Simulation summary

compound, symmetry, system, functional, electron affinity [eV]
hexagonal diamond Sn, P63/mmc, "(10-11) surface, 8.8 Å film, hydrogen-capped", PBE+D3(BJ), 4.00